Relaxed structures from a DFT study of the reaction O-Zr(NMe2)3* + O3 → O-Zr(NMe2)2(NMeCH2-OOOH)* (oxidant's insertion; following O-H* + Zr(NMe2)4 → O-Zr(NMe2)3* + HNMe2; the grafted Zr is bonded to one O and one OH of the surface) on α-cristobalite SiO2(101) with 4.9 single silanols per nm²

They can include metastable forms and reference structures, such as a clean host or a free molecule. Learned potentials proposed many of the starting structures, and made any amorphous part.

A slab (C6H33N3O67Si32Zr), relaxed in r2SCAN+rVV10 with the first 40 atoms held:
142
Lattice="12.8567 0 0 -2.0524 12.6918 0 0 0 27.5" pbc="T T F"
H 7.08 2.814 6
H 3.353 5.987 6
H -0.375 9.16 6
H 8.755 12.333 6
H 1.73 0.184 6.474
H 10.859 3.357 6.474
H 7.132 6.53 6.474
H 3.405 9.703 6.474
O 5.86 1.102 7.332
O 2.133 4.275 7.332
O 11.262 7.448 7.332
O 7.535 10.621 7.332
Si 6.589 2.542 7.355
Si 2.862 5.715 7.355
Si -0.866 8.888 7.355
Si 8.264 12.061 7.355
Si 2.254 0.295 7.843
O 9.267 0.518 7.773
Si 11.383 3.467 7.843
O 5.539 3.691 7.773
Si 7.656 6.64 7.843
O 1.812 6.864 7.773
Si 3.929 9.813 7.843
O 10.941 10.037 7.773
O 0 2.816 7.898
O 9.129 5.989 7.898
O 5.402 9.162 7.898
O 1.675 12.335 7.898
Si 5.232 0.017 8.345
O 2.383 1.84 8.29
Si 1.505 3.19 8.345
O 11.512 5.013 8.29
Si 10.634 6.363 8.345
O 7.785 8.186 8.29
Si 6.907 9.536 8.345
O 4.058 11.358 8.29
O 7.806 2.577 8.414
O 4.078 5.75 8.414
O 0.351 8.923 8.414
O 9.481 12.096 8.414
Si 9.107 1.719 8.855
O 10.406 2.677 8.864
Si 5.378 4.89 8.852
O 6.679 5.848 8.863
Si 1.652 8.064 8.853
O 2.953 9.022 8.863
Si 10.779 11.238 8.852
O -0.776 12.192 8.864
O 5.229 0.689 9.81
O 1.52 3.833 9.82
O 10.66 6.999 9.826
O 6.909 10.19 9.823
O 5.192 4.302 10.344
O 10.567 10.658 10.345
O 8.942 1.146 10.361
O 1.483 7.478 10.35
O 9.192 5.343 11.242
O 5.481 8.51 11.236
O 1.726 11.714 11.196
Si 4.548 0.446 11.252
O 0.064 2.178 11.253
Si 0.852 3.596 11.264
Si 9.985 6.756 11.264
Si 6.26 9.928 11.272
O 3.549 1.651 11.632
O -0.166 4.812 11.585
O 8.968 7.967 11.591
O 5.226 11.109 11.662
Si 9.406 1.362 11.901
Si 5.656 4.518 11.88
Si 1.942 7.719 11.887
Si 11.071 10.862 11.872
O 7.129 3.909 12.144
O -0.317 10.242 12.079
O 10.874 0.764 12.192
O 5.788 6.088 12.229
O 3.411 7.114 12.18
O 2.055 9.288 12.229
O -1.671 12.428 12.246
O 5.751 0.459 12.341
O 9.507 2.928 12.278
Si 1.222 10.674 12.346
Si 12.434 1.126 12.396
O 2.004 3.632 12.39
Si 8.671 4.304 12.38
O 11.137 6.779 12.401
Si 4.97 7.468 12.374
O 7.434 9.958 12.383
Si -0.384 5.928 12.739
Si 8.751 9.09 12.738
Si 5.001 12.293 12.735
O 8.337 0.573 12.835
Si 3.317 2.768 12.8
O 4.603 3.762 12.839
O 0.878 6.938 12.83
O 10.026 10.077 12.836
O 8.894 4.996 13.843
O 5.251 8.13 13.838
O 1.492 11.359 13.763
O -0.142 1.785 13.86
H 0.789 1.804 14.136
H 6.182 8.165 14.102
O 2.965 2.116 14.221
H 9.8 4.954 14.177
O -0.717 5.203 14.161
O 8.392 8.36 14.154
O 4.643 11.647 14.212
H -0.303 4.35 14.329
H 8.737 7.47 14.286
H 4.668 10.675 14.3
H 6.219 1.593 14.38
H 3.673 1.627 14.815
H 3.13 7.784 15.205
H 1.695 8.808 15.153
C 5.916 1.842 15.395
H 5.662 2.91 15.391
H -0.215 12.584 15.383
Zr 2.437 11.615 15.498
C 2.598 8.586 15.728
N 4.757 1.051 15.818
N 3.434 9.78 15.837
H -1.167 11.25 16.04
H 6.773 1.702 16.063
C -0.386 11.984 16.282
H 5.413 10.198 16.374
H 2.276 8.215 16.709
C 4.519 9.667 16.718
N 0.839 11.333 16.716
H 3.969 2.661 16.943
H 4.782 8.638 16.988
C 4.268 1.613 17.082
H -0.783 12.655 17.057
H 3.409 1.054 17.45
O 5.004 12.396 17.577
H -0.116 9.77 17.765
O 3.807 11.597 17.757
H 5.047 1.593 17.856
C 0.646 10.549 17.913
O 4.207 10.258 18.037
H 1.577 10.068 18.212
H 5.246 12.556 18.503
H 0.307 11.179 18.749

A slab (C6H33N3O67Si32Zr), relaxed in r2SCAN+rVV10 with the first 40 atoms held:
142
Lattice="12.8567 0 0 -2.0524 12.6918 0 0 0 27.5" pbc="T T F"
H 7.08 2.814 6
H 3.353 5.987 6
H -0.375 9.16 6
H 8.755 12.333 6
H 1.73 0.184 6.474
H 10.859 3.357 6.474
H 7.132 6.53 6.474
H 3.405 9.703 6.474
O 5.86 1.102 7.332
O 2.133 4.275 7.332
O 11.262 7.448 7.332
O 7.535 10.621 7.332
Si 6.589 2.542 7.355
Si 2.862 5.715 7.355
Si -0.866 8.888 7.355
Si 8.264 12.061 7.355
Si 2.254 0.294 7.843
O 9.266 0.518 7.774
Si 11.383 3.467 7.843
O 5.539 3.691 7.774
Si 7.656 6.64 7.843
O 1.812 6.864 7.774
Si 3.929 9.813 7.843
O 10.942 10.037 7.774
O 0 2.816 7.898
O 9.129 5.989 7.898
O 5.402 9.162 7.898
O 1.675 12.335 7.898
Si 5.232 0.017 8.345
O 2.383 1.84 8.29
Si 1.505 3.19 8.345
O 11.512 5.013 8.29
Si 10.634 6.363 8.345
O 7.785 8.186 8.29
Si 6.907 9.536 8.345
O 4.058 11.358 8.29
O 7.806 2.577 8.414
O 4.078 5.75 8.414
O 0.351 8.923 8.414
O 9.48 12.096 8.414
Si 10.78 11.241 8.84
Si 9.106 1.717 8.855
O 10.406 2.675 8.864
Si 5.377 4.891 8.851
O 6.68 5.847 8.865
Si 1.651 8.062 8.851
O 2.952 9.021 8.864
O -0.774 12.194 8.864
O 5.247 0.698 9.808
O 1.535 3.836 9.821
O 10.632 6.985 9.837
O 6.931 10.171 9.834
O 5.177 4.307 10.343
O 1.475 7.455 10.338
O 10.568 10.659 10.327
O 8.936 1.119 10.351
Si 4.585 0.417 11.25
O 0.067 2.188 11.233
O 5.534 8.459 11.236
O 1.784 11.677 11.153
Si 0.876 3.592 11.268
O 9.242 5.339 11.341
Si 10.018 6.76 11.313
Si 6.306 9.88 11.29
O -0.122 4.81 11.617
O 3.568 1.593 11.666
O 9.019 7.975 11.68
O 5.258 11.051 11.684
Si -1.735 10.886 11.826
Si 9.429 1.318 11.884
Si 5.69 4.481 11.869
Si 1.979 7.679 11.861
O -0.279 10.217 12.001
O 10.903 0.708 12.135
O 7.156 3.842 12.063
O 3.451 7.06 12.107
O 2.109 9.251 12.188
O -1.588 12.452 12.19
O 5.782 0.42 12.344
O 9.537 2.88 12.259
O 5.83 6.042 12.264
Si 1.263 10.626 12.28
Si 12.451 1.113 12.356
O 2.034 3.586 12.392
Si 8.682 4.245 12.404
O 11.21 6.801 12.404
Si 4.999 7.418 12.361
O 7.459 9.902 12.422
Si 5.028 12.248 12.738
O 8.375 0.516 12.831
Si 3.354 2.74 12.803
O 4.647 3.717 12.836
Si -0.336 5.931 12.77
O 0.943 6.923 12.846
Si 8.834 9.132 12.803
O 10.086 10.155 12.824
O 1.482 11.288 13.712
O -0.172 1.759 13.834
O 5.217 8.1 13.831
O 8.764 4.819 13.916
H 0.749 1.795 14.133
O 3.005 2.124 14.249
O -0.658 5.221 14.196
H 6.088 7.971 14.225
O 4.61 11.619 14.213
H -0.311 4.336 14.343
H 9.635 5.04 14.264
O 8.629 8.53 14.293
H 4.957 10.742 14.423
H 6.232 1.49 14.499
H 3.673 1.634 14.828
H 9.421 8.521 14.846
H -0.629 9.692 14.862
H 1.823 0.166 15.237
O -1.258 9.048 15.231
H 1.92 8.768 15.411
C 5.939 1.722 15.52
H 5.687 2.791 15.54
Zr 2.316 11.576 15.497
H 3.536 8.074 15.597
H -1.455 11.704 15.767
N 4.788 0.921 15.943
C 2.786 8.707 16.081
C -0.561 12.253 16.083
H 6.808 1.575 16.174
N 3.313 10.034 16.366
O -0.637 8.697 16.473
N 0.513 11.358 16.508
H 5.296 9.426 16.771
H 1.192 0.246 16.889
H 2.44 8.206 16.995
H 3.938 2.497 17.08
C 4.281 1.461 17.209
C 4.48 10.013 17.218
O -0.98 9.701 17.439
H 4.851 11.027 17.39
H 3.443 0.87 17.579
C 0.17 10.562 17.626
H 1.024 9.953 17.931
H 5.061 1.472 17.982
H 4.26 9.564 18.196
H -0.19 11.156 18.483
